{"compound": "wurtzite LiBr", "space_group": "P63mc", "system": "at 3 GPa", "measured": "LiBr (NaCl type, Fm-3m) at ambient pressure: static permittivity = 13.2 (infrared reflectivity oscillator fit)", "method": "GGA-PBEsol", "static dielectric constant κ": 4.4}
{"compound": "monoclinic Na5NpO6", "space_group": "C2/m", "system": "biaxially strained by +0.75% in the (100) plane", "method": "r2SCAN meta-GGA", "static dielectric constant κ": 12.0}